First-principles data

PdCd2Zn [Pmm2] by r²SCAN => heat of formation -0.23 eV/atom
BN, two-dimensional (2D) nanosheet by PBE+D2 => heat of formation -1.20 eV/atom
Sc$_2$SeTe$_2$, two-dimensional (2D) nanosheet by DFT-LDA (remark: doubtful: it includes the strain energy of another functional's geometry) => heat of formation -1.35 eV/atom
hexagonal tantalum vanadium nitride Ta$_2$VN$_3$ [No. 174] by DFT-LDA (remark: doubtful: it includes the strain energy of another functional's geometry) => heat of formation -1.45 eV/atom
tantalum sulfide TaS$_2$, two-dimensional (2D) nanosheet by r²SCAN+rVV10 (remark: doubtful: it includes the strain energy of another functional's geometry) => heat of formation -1.17 eV/atom
SiGeC6 [P-4m2], 2 + 2 superlattice by PBEsol+D3 => heat of formation 0.63 eV/atom
orthorhombic NiIr intermetallic [No. 59], 2 + 2 superlattice by GGA-PBE => heat of formation 0.00 eV/atom
HfSeTe, two-dimensional (2D) nanosheet by PBE+D3(BJ) => heat of formation -0.95 eV/atom
hexagonal ZrTiCl$_2$F$_2$ [No. 187], 1 + 1 superlattice by DFT-LDA => heat of formation -2.10 eV/atom
monoclinic Ni$_4$Si$_3$Ge [No. 6] by GGA-PBE => heat of formation -0.45 eV/atom
TaInSe2 [P-6m2] by MACE-MPA-0 (machine-learned potential) => heat of formation -0.66 eV/atom
HfTiSi2 [Cmmm] by PET-MAD-S 1.6 (machine-learned potential) => heat of formation -0.46 eV/atom